crystal; case; method; γ_surf [J m⁻²]
CsCl-type LaZn(110) slab; film 13.3 angstroms in thickness; PET-MAD-S 1.6 (machine-learned potential); 0.83